Calculated properties

Q: What does HSE06 give for the Ga₂GeO₅(101) surface [#58] (top layer O, then O and GaGe, from the bulk band edges)?
A: The CBM depth below vacuum is 4.45 eV.

Q: What does r²SCAN+rVV10 give for the (001) surface of barium tin phosphide Ba₃SnP₃ [#14] (top layer Ba, then Ba and Sn, from the bulk band edges)?
A: The CBM depth below vacuum is 1.76 eV.

Q: What does HSE06 give for the (10-1) surface of Mn2VSbO6 [P21/c] (ending in half a plane of O over half a plane of O and O, from the bulk band edges)?
A: The CBM depth below vacuum is 3.79 eV.

Task: estimate the r²SCAN+rVV10 result for Ag₃SeI [#4].
Answer: theoretical band gap Eg 0.64 eV

Q: What does r²SCAN+rVV10 give for the Na₂Ir(OH)₆(111) surface [#2] (top layer 3 H, then 3 O)?
A: The E_CBM − ESS (lowest unoccupied surface state) is 0.26 eV and the azimuthally averaged tensile surface stress is 0.2 N/m.

Q: What does r²SCAN with HSE06 band edges give for Cl on O's site in TiAs2O7 [C2/c] (site 8f at 0.24 0.01 0.92, in the growth that favours it most) (remark: further charges may be stable)?
A: The defect formation energy at mid-gap is 1.33 eV.

Q: What does r²SCAN with HSE06 band edges give for an Ag vacancy in AgPO₃ [#14] (remark: further charges may be stable)?
A: The unpaired-spin count for q = 0 is 1 and the unpaired-spin count for q = -1 is 0.00.

Q: What does HSE06 give for a native Sr interstitial in Sr₂P₆O₁₇ [#4] (remark: further charges may be stable)?
A: The E(+2/0) - E_VBM is 4.06 eV and the E_CBM - E(+2/0) is 3.42 eV.

Q: What does r²SCAN+rVV10 with HSE06 band edges give for a Ga-on-Ag antisite defect in AgGaSiSe₄ [#82] (at the chemical potential limit most favorable to the defect) (remark: further charges may be stable)?
A: The defect formation energy at mid-gap is 1.57 eV.

Task: estimate the r²SCAN with HSE06 band edges result for a Li substitutional on Mg in lanthanum magnesium niobium nitride LaMg₂NbN₄ [#31] (at the chemical potential limit most favorable to the defect) (remark: further charges may be stable).
Answer: defect formation energy ΔHD,q (q = +1, EF = EV) 2.06 eV, defect formation energy ΔHD,q (q = 0, EF = EV) 2.31 eV and defect formation energy ΔHD,q (q = -1, EF = EV) 2.69 eV

Q: What does HSE06 give for the complex formed by F at an interstitial site and an Al substitutional on Zn in indium gallium zinc oxide InGaZnO₄ [#10] (compositionally ordered alloy) (remark: F_i can rearrange into a lower defect)?
A: The E_bind (positive = bound) for Fermi energy at mid-gap is 0.75 eV, the E_bind (positive = bound) for Fermi energy at the conduction band edge is 0.75 eV and the E_bind (positive = bound) for neutral defects is 2.83 eV.

Q: What does r2SCAN give for the (110) surface of Sc5Rh2In4 [Pbam] (ending in In over In and Rh and, on the other side, ending in In over Sc)?
A: The average surface formation energy is 1.38 J/m^2 and the mean tensile surface stress averaged over in-plane directions is 0.9 N/m.

Task: estimate the r²SCAN+rVV10 with HSE06 band edges result for Sr on Ag's site in AgCdInS3 [Cm] (in the growth that favours it most).
Answer: defect formation energy at mid-gap 1.18 eV

Task: estimate the r²SCAN+rVV10 result for the indium aluminum selenide InAlSe₃ [#36].
Answer: ΔE_hull 8 meV per atom, energy of cohesion 3.74 eV per atom and mass density 4.90 g/cm³

Q: What does r²SCAN+rVV10 give for the gallium tin bismuth telluride GaSnBiTe [#160]?
A: The layer exfoliation energy is 17.4 meV Å⁻², the exfoliation energy is 70 meV per atom, the exfoliation energy from a more stable stacking is 17.8 meV Å⁻² and the ΔV_vac across the monolayer is 0.33 eV.

Task: estimate the r²SCAN with HSE06 band edges result for a N substitutional on Se in Y₂Hf₂O₅Se₂ [#139] (remark: further charges may be stable).
Answer: E(0/-1) - E_VBM 0.74 eV and E_CBM - E(0/-1) 2.36 eV